Calculated properties

r²SCAN+rVV10 gives the (021) face of MnF5 (manganese fluoride) (Pnma) (outermost layer half a layer of F, subsurface F, 2 F, Mn, 2 F, half a layer of F and F, from the bulk band edges) (remark: The electron affinity lies outside the usual range, so it may be wrong) an ionisation energy of 9.63 eV.

r²SCAN+rVV10 gives the (10-11) face of EuIn2P2 (europium indium phosphide) (P63/mmc) (outermost layer half a layer of EuIn2, subsurface In) a local moment on the europium atoms nearest the surface of 6.72 μB.

r²SCAN with HSE06 band edges gives interstitial H in Pb6B10O21 (P-1) (in the growth regime where the defect forms most readily) a defect formation energy at the valence band maximum (q = +1) of -1.23 eV and a defect formation energy at the valence band maximum (q = -1) of 4.48 eV.

r²SCAN+U predicts that the (001) face of CoFeO(PO4) (Pnma) (outermost layer 2 O, subsurface Fe, from the bulk band edges) has an ionisation energy of 6.66 eV.

r²SCAN predicts that L12 Fe3Ge has a computed electronic band gap of 0.00 eV.

r²SCAN predicts that Ba5LaO6 (barium lanthanum oxide) (C2/m) has a ΔHf of -2.83 eV per atom.

HSE06 gives substitutional N on the O site next to a vacant Sc site in cubic scandium sesquioxide a metastable (2−/−) charge transition level above the VBM of 3.42 eV, a metastable (2−/−) charge transition level below the CBM of 2.28 eV, a metastable (3−/2−) charge transition level above the VBM of 2.83 eV and a metastable (3−/2−) charge transition level below the CBM of 2.87 eV.

r²SCAN predicts that silver diphosphide (100) (P21/c) (outermost layer Ag, subsurface P) has a displacement of surface silver atoms away from the middle of the slab of -0.30 Å.

r²SCAN gives orthorhombic perovskite calcium ruthenium trioxide (001) (outermost layer 2 O, subsurface O) a surface energy per unit area of 1.43 J/m^2.

r²SCAN with HSE06 band edges gives F on S's site in AgCuCdSiS4 (I-4) a 0–0 transition energy for hole capture starting from charge state 0 of 1.79 eV, a lattice reorganization energy λ (h⁺ capture, initial q = 0) of 0.77 eV, an average phonon energy for hole capture in charge state 0 of 18 meV, a classical hole capture barrier from the configuration coordinate diagram (initial charge 0) of 0.33 eV, a vertical emission energy for radiative hole capture by the 0 state of 1.01 eV and a photoluminescence linewidth at 300 K for recombination of a valence-band hole with the defect in charge state 0 of 0.48 eV.

HSE06 gives SrTe3O8 (110) (P42/m) (outermost layer half a layer of Sr, subsurface O, from the bulk band edges) an electron affinity (EA) of 1.97 eV.

r²SCAN with HSE06 band edges predicts that Ba on Rb's site in RbOH·H2O (Cmc21) (in the growth that favours it most) has a defect formation energy at the valence band maximum (q = +1) of -2.62 eV and a defect formation energy at the valence band maximum (q = 0) of 3.37 eV.

r²SCAN predicts that a dilute Cu solute in V3Se4 (vanadium selenide) (C2/m) (remark: it replaces V; with a chemical potential of -1.92 eV for the replaced atom) has a solution energy referenced to the solute's elemental chemical potential of 0.22 eV.

r²SCAN gives a dilute Al solute in MgNi3B2 (magnesium nickel boride) (P6422) (remark: it replaces Mg) a dissolution enthalpy under solute-saturated conditions of 0.29 eV and a volume change of -1.7 Å³ per solute atom.

r²SCAN+U gives SrMn(CO3)2 (0001) (R-3) (outermost layer half a layer of Mn, subsurface CO3) a local moment on the manganese atoms nearest the surface of 3.99 μB.

r²SCAN gives a neutral vacant O site in tetragonal strontium titanium trioxide (4a position, fractional coordinates 0, 0, 0.25, oxygen-rich environment) a formation energy before geometry optimization of 6.52 eV and a net magnetic moment change Δμ of 0.0 μB.

HSE06 predicts that Fe on B's site in h-BN (P63/mmc) has a 0–0 transition energy for hole capture starting from charge state -1 of 3.63 eV, a lattice reorganization energy λ (h⁺ capture, initial q = -1) of 0.45 eV, an average phonon energy for hole capture in charge state -1 of 124 meV, a classical hole capture barrier from the configuration coordinate diagram (initial charge -1) of 5.61 eV, a vertical emission energy for radiative hole capture by the -1 state of 3.18 eV and a photoluminescence linewidth at 300 K for recombination of a valence-band hole with the defect in charge state -1 of 0.56 eV.

r²SCAN+rVV10 predicts that a random alloy of Ba1.875Sr1.125GeO (Pnma) has a heat of mixing of 18.2 meV/atom, an interaction parameter of mixing Ω_mix of 0.130 eV per shared site, a theoretical density of 5.16 g/cm³ and an excess volume over the linear Vegard interpolation between end members of 0.4 %.

HSE06 gives rock-salt zinc monoxide (210) (Fm-3m) (outermost layer ZnO, subsurface ZnO, from the bulk band edges) an electron affinity (EA) of 3.33 eV. As measured, ZnO (wurtzite, P63mc) has an electron affinity of 4.35 eV.

r²SCAN+rVV10 with HSE06 band edges predicts that substitutional C on the Sb site in Cs3Al2Sb3 (cesium aluminum antimonide) (P21/m) (Wyck. 2e, frac. coords 0.32 0.25 0.46, defect's lowest-energy growth limit) (remark: further charges may be stable) has a defect formation energy at the valence band maximum (q = +3) of 2.00 eV, a defect formation energy at the valence band maximum (q = +2) of 1.60 eV, a defect formation energy at the valence band maximum (q = +1) of 1.42 eV and a defect formation energy at the valence band maximum (q = -1) of 2.33 eV.

r²SCAN predicts that ZnVSF5 (100) (P-1) (outermost layer F, subsurface S) has a workfunction of 5.85 eV.

r²SCAN with HSE06 band edges predicts that substitutional Cl on the O site in Ba2Ti4O9F2 (C2/m) (at (0, 0, 0), Wyckoff 2a) (remark: further charges may be stable) has a photoluminescence linewidth at 300 K for recombination of a valence-band hole with the defect in charge state 0 of 0.62 eV.

r²SCAN predicts that substitutional As on the N site next to substitutional Fe on the Ga site in hexagonal gallium mononitride has a (+/2+) charge transition level above the VBM of -0.10 eV, a (0/+) charge transition level above the VBM of 0.94 eV and an acceptor ionization energy (−/0) of 2.34 eV.

r²SCAN+rVV10 with HSE06 band edges predicts that substitutional Mn on the In site in In3AlSb4 (indium aluminum antimonide) (P-43m) (remark: further charges may be stable) has an unpaired electron number in the q = -1 state of 5.